MgLaIrGe2 (No. 119), (100) facet, film 10.4 angstroms in thickness | BEEF-vdW | density of states within about 0.2 eV of the Fermi energy: 0.582 states/eV per atom
CaAgCuSi2, (100) film, about 8 Å thick | hybrid DFT (HSE06) | density of states within about 0.2 eV of the Fermi energy: 0.257 states/eV per atom
In3AsSb2 (No. 12), (010) facet, film 8.9 angstroms in thickness | DFT-PBEsol | density of states within about 0.2 eV of the Fermi energy: 0.476 states/eV per atom
Hf4TiC5, (100) film, about 7 Å thick ({310} on the underlying cubic axes), with Si for the outermost C | HSEsol+SOC | density of states within about 0.2 eV of the Fermi energy: 0.284 states/eV per atom
MnFeAl (No. 129) | hybrid DFT (HSE06) | density of states within about 0.2 eV of the Fermi energy: 0.289 states/eV per atom | electron spin polarization in an energy window around EF: -4.72 % | maximum spin magnetic moment on a single atom: 3.410 Bohr magnetons
ThCr2Si2-type BaRh2As2, (101) facet, film 3.8 angstroms in thickness | DFT (r2SCAN) | density of states within about 0.2 eV of the Fermi energy: 1.089 states/eV per atom
Hf5Pd3 (P4/mmm), (110) surface, 4.6 Å film | DFT (r2SCAN) | density of states within about 0.2 eV of the Fermi energy: 0.959 states/eV per atom
RhCu4Zn5 (No. 123) | DFT-PBEsol | density of states within about 0.2 eV of the Fermi energy: 0.275 states/eV per atom | isotropic shear modulus μ (Hill approximation): 49.97 GPa | modulus of elasticity (Hill average): 134.6 GPa | elastic stiffness coefficient c11: 170.9 GPa | elastic stiffness coefficient c12: 131.7 GPa | elastic stiffness coefficient c13: 137.2 GPa
TiW4 (No. 87) | r2SCAN+SOC | density of states within about 0.2 eV of the Fermi energy: 0.570 states/eV per atom
AgIn (P21/m) | DFT-PBEsol | density of states within about 0.2 eV of the Fermi energy: 0.298 states/eV per atom | mean magnitude of the group velocity on the Fermi surface: 10.88 10⁵ m/s
Zr5RuCo4 (No. 123) | HSEsol | density of states within about 0.2 eV of the Fermi energy: 0.379 states/eV per atom | electron spin polarization in an energy window around EF: 54.30 % | maximum spin magnetic moment on a single atom: 1.735 Bohr magnetons
orthorhombic Cu2GeSe3 (No. 44), (010) facet, film 5.8 angstroms in thickness | DFT (LDA) | density of states within about 0.2 eV of the Fermi energy: 0.233 states/eV per atom
9R Li, (0001) facet, film 22.3 angstroms in thickness | hybrid DFT (HSE06) | density of states within about 0.2 eV of the Fermi energy: 0.415 states/eV per atom
NbRu2NiAl2 (No. 38), (010) facet, film 4.2 angstroms in thickness | vdW-DF3-opt1 | density of states within about 0.2 eV of the Fermi energy: 0.722 states/eV per atom
CoPt, (001) film, ≈7 Å thick, Pt → Pd substitution at the outermost Pt sites | optPBE-vdW | density of states within about 0.2 eV of the Fermi energy: 1.073 states/eV per atom | electron spin polarization in an energy window around EF: -63.28 % | maximum spin magnetic moment on a single atom: 1.839 Bohr magnetons
Y2PtGa2 (C2/m), (010) surface, 4.3 Å film | r2SCAN+D3(BJ) | density of states within about 0.2 eV of the Fermi energy: 0.845 states/eV per atom
rock-salt ThC (Fm-3m) | PBEsol+SOC | density of states within about 0.2 eV of the Fermi energy: 0.607 states/eV per atom | mean magnitude of the group velocity on the Fermi surface: 3.461 10⁵ m/s
Pt2ZnSi2 (No. 12), (110) facet, film 4.1 angstroms in thickness | hybrid DFT (HSE06) | density of states within about 0.2 eV of the Fermi energy: 0.383 states/eV per atom
Ca3Ag2 (No. 127), (100) facet, film 8.0 angstroms in thickness | DFT-PBEsol (remark: doubtful) | density of states within about 0.2 eV of the Fermi energy: 0.880 states/eV per atom
MoRu3Si2 (No. 123), (110) facet, film 8.1 angstroms in thickness | DFT (r2SCAN) | density of states within about 0.2 eV of the Fermi energy: 0.497 states/eV per atom
Mg4Ag5Sn (P4/mmm) | hybrid DFT (HSE06) | density of states within about 0.2 eV of the Fermi energy: 0.247 states/eV per atom
Ni2CuAl4 (R3m) | DFT-PBEsol | density of states within about 0.2 eV of the Fermi energy: 0.451 states/eV per atom
La3Co3Bi (No. 176), (0001) facet, film 8.5 angstroms in thickness | hybrid DFT (HSE06) | density of states within about 0.2 eV of the Fermi energy: 0.387 states/eV per atom | electron spin polarization in an energy window around EF: 51.11 % | maximum spin magnetic moment on a single atom: 1.283 Bohr magnetons
Zn3In, (001) film, ≈8 Å thick, In → Pb substitution at the outermost In sites | DFT (r2SCAN) (remark: doubtful) | density of states within about 0.2 eV of the Fermi energy: 0.171 states/eV per atom